Simulation summary

Lu₄Nb₃SbO₁₆ (C2); r²SCAN; magnetic moment: 0.00 μB per atom
Pb3Te2I2 (C2/m); r2SCAN+rVV10; min ω_opt(Γ): 40 1/cm; highest zone-centre phonon wavenumber with the longitudinal-optical (LO) correction: 126 1/cm; average frequency of the IR-active modes: 47 1/cm
K₆PdTe₂ (P-6); r2SCAN+rVV10; average volume per atom: 38.0 Å³/atom
CaTa2O6 (P-31m), gap: HSE06, wavelength: 589, thickness: 500; r2SCAN with independent particles and HSE06's gap, at long wavelengths; zero-frequency IPA refractive index n(0): 1.98; static birefringence Δn (IPA): 0.135
Cs₂Al₂As₂O₇ (P-3m1); r²SCAN; me*: 1.14 m_0
rubidium tetrafluorobromate (I4/mcm); r2SCAN+rVV10; magnetic moment: 0.00 μB per atom
Li2PdAu (Fm-3m); r²SCAN; magnetic moment: 0.00 μB per atom
Ca₂CuH₆ (I4/mmm); r²SCAN; mass per unit volume: 2.94 g/cc; energy relative to competing phases: 18 meV per atom; cohesive energy (E_coh): 2.88 eV/atom; N(EF): 0.10 per eV per atom
RbVMoO₆ (Pnma); r²SCAN; average volume per atom: 15.2 Å³/atom
ZnBeBr4 (I222); G0W0 with spin-orbit coupling; calculated E_gap: 6.57 eV
Al₃NbO₆ (R3m), temperature: 300, grain: 20; r²SCAN; four-phonon contribution to the total scattering rate of heat-carrying phonons at 300 K (BTE, r2SCAN): 5 %; phonon mean free path at 50% cumulative lattice thermal conductivity at 300 K (BTE, r2SCAN): 25.5 nm
AgTe (P21/c); r²SCAN; formation energy from the elements: -0.03 eV/atom
indium(III) chloride (C2/m); r2SCAN+rVV10 with independent particles and G0W0's gap, at long wavelengths; static birefringence Δn (IPA): 0.020; zero-frequency IPA refractive index n(0): 1.76
LiBiSe₂ (R-3m); r2SCAN, of the electrons alone, at long wavelengths; index of refraction: 3.254; n_max − n_min: 0.609
RbBrF₂ (R-3m); r2SCAN+rVV10; average volume per atom: 26.1 Å³/atom
Ba₂BiNbO₆ (Fm-3m); r²SCAN; mass per unit volume: 7.01 g/cc; energy relative to competing phases: 38 meV per atom; cohesive energy (E_coh): 5.66 eV/atom
B2 ZrPd (Pm-3m); PBE; mass per unit volume: 8.71 g/cc; energy relative to competing phases: 70 meV per atom; cohesive energy (E_coh): 5.54 eV/atom; N(EF): 1.20 per eV per atom
PtAlSi (Pnma); r²SCAN; mass per unit volume: 9.17 g/cc; cohesive energy (E_coh): 5.23 eV/atom; N(EF): 0.375 per eV per atom
SbAsO₄ (P2₁/m); r2SCAN+rVV10; static dielectric constant ε0: 16.5
AgCd₂InSe₄ (Pmn2₁), temperature: 300, carriers: electrons, doping: 19; r2SCAN's bands with HSE06's correction to the gap (without spin-orbit coupling); calculated band gap of the band structure used: 1.30 eV
Ba₂Rh₅B₄ (Fmmm); r²SCAN; magnetic moment: 0.00 μB per atom
Li5Cu2Ge2 (P-3m1); r²SCAN; formation energy from the elements: -0.32 eV/atom
orthorhombic zinc silicon nitride (Pna2₁); r²SCAN; me*: 0.35 m_0
Ca2NBr (R-3m); r2SCAN+rVV10; highest hole effective mass in any crystal direction: 22.86 m_0; energy separation between the highest and second-highest valence bands at the VBM k-point: 0.08 eV; minimum energy separation to the next conduction band for states near the CBM: 1.41 eV; minimum energy spacing between the highest and second-highest valence bands near the band edge: 0.00 eV; average effective mass of the heavier carrier: 5.69 m_0; average effective mass m* of the heavier charge carrier relative to that of the lighter one: 9.76
Ba₂Mn₂OSe₂F₂ (I4/mmm); r²SCAN; me*: 1.05 m_0
NaNbO2 (P63/mmc); HSE06; formation energy from the elements: -2.32 eV/atom
Tl₂MgS₂ (P-3m1); r²SCAN; mass per unit volume: 6.43 g/cc; energy relative to competing phases: 30 meV per atom; cohesive energy (E_coh): 3.26 eV/atom
LuIr₂In (Fm-3m); a learned potential, quasi-harmonic to first order, on a structure that the potential relaxed and DFT didn't; αc (300 K, MLIP): 8.5 ppm/°C
Na3YBi2 (Pmn21); r2SCAN+rVV10; formation energy from the elements: -0.64 eV/atom
tetragonal thallium indium diselenide (I4/mcm); derived from perturbation theory for the dielectric response (r2SCAN); highest principal index of refraction: 3.00; average Born effective charge of In: 2.85 e
3R-zirconium dichloride; r2SCAN+rVV10 (remark: or more); highest hole effective mass in any crystal direction: 50 m_0
Be2ZnP2 (R3m); r²SCAN; mass per unit volume: 3.24 g/cc; energy relative to competing phases: 41 meV per atom; cohesive energy (E_coh): 3.44 eV/atom